Computed values

formula	symmetry	system	theory	remark	calculated largest energy gap near the Fermi level [eV]	calculated E_LUMO − E_HOMO [eV]
La3AlO6	Cmc21	S_O defect (site 3 of 4), 1-in-24 replacement	r2SCAN+D3(BJ)-ATM	-	4.431	4.431
RbLiBr2	P4/nmm	Te substituting for Br (6-fold site), 1 in 16	HISS	doubtful: the cell's symmetry or starting geometry may have kept it from a lower structure	3.643	0.000